Computed values

Compound	Space group	Case	Method	Remark	Photon energy of vertical emission on hole capture at charge -1, if radiative [eV]	E_abs for hole photoemission to the valence band from q = 0 (vertical) [eV]
monoclinic hafnium oxide	P2_1/c	hydrogen interstitial, N↑ − N↓ equivalent to 1 μB at q = 0 and 0 μB at q = -1	HISS	one charge is never the lowest (negative U); the host also self-traps holes; such values missed their lab check	1.43	5.43